## Ba3SnSi3Se in R3c, (01-12) face
r2SCAN+rVV10 results
remark: may be polar
surface energy: 0.67 J/m²